First-principles data

1. Ga5N2P3 in Imm2, (100) surface, 7.1 Å film: HSEsol (remark: doubtful: it includes the strain energy of another functional's geometry) surface formation energy 0.82 J m⁻²
2. O2Te(100) surface in Fdd2, 9.7 Å film: DFT-HSE06 surface formation energy 0.57 J m⁻²
3. IrCu3 in P4/nmm, (100) surface, 4.0 Å film: SG4 (remark: doubtful: it includes the strain energy of another functional's geometry) surface formation energy 2.36 J m⁻²
4. Ru3V(0001) surface in P63/mmc, 8.4 Å film: DFT-HSE06 (remark: doubtful: it includes the strain energy of another functional's geometry) surface formation energy 2.26 J m⁻²
5. Ta2Co2AlSb in I-42d, (110) surface, 8.2 Å film: DFT-PBEsol surface formation energy 2.53 J m⁻²
6. ordered Hf0.5Zr0.5N(010) surface in Pmmn, 6.8 Å film: DFT-r2SCAN surface formation energy 1.63 J m⁻²
7. Co4FeGa5(101) surface in P4/mmm, 11.1 Å film: PET-OMat-S (machine-learned potential) surface formation energy 1.99 J m⁻²
8. beta-O3Te(10-10) surface, 7.2 Å film: MS0 (remark: doubtful: it includes the strain energy of another functional's geometry) surface formation energy 1.39 J m⁻²
9. SrGeOSe2 in P212121, (100) surface, 9.3 Å film: BEEF-vdW (remark: doubtful: it includes the strain energy of another functional's geometry) surface formation energy 0.55 J m⁻²
10. AsCu3Se4(010) surface in Pmn21, 13.4 Å film: DFT-HSE06 (remark: doubtful: it includes the strain energy of another functional's geometry) surface formation energy 0.44 J m⁻²
11. AlNb5Sn2(101) surface in I4/mcm, 11.6 Å film: HISS (remark: doubtful: it includes the strain energy of another functional's geometry) surface formation energy 2.07 J m⁻²
12. AgCa2(101) surface in I4/mcm, 12.2 Å film: PET-OMAD-S (machine-learned potential) surface formation energy 0.53 J m⁻²
13. FeSbSe(100) surface in P21/c, 11.3 Å film: DFT (LDA) (remark: doubtful: it includes the strain energy of another functional's geometry) surface formation energy 1.21 J m⁻²
14. LaIrPtSi2 in P4/nmm, (100) surface, 4.2 Å film: mBEEF (remark: doubtful: it includes the strain energy of another functional's geometry) surface formation energy 1.58 J m⁻²
15. CuHfZr2(110) surface in P4/mmm, 4.4 Å film: DFT-HSE06 (remark: doubtful: it includes the strain energy of another functional's geometry) surface formation energy 1.61 J m⁻²
16. CuSb2Sn(110) surface in I-42d, 4.3 Å film: DFT-PBEsol surface formation energy 0.46 J m⁻²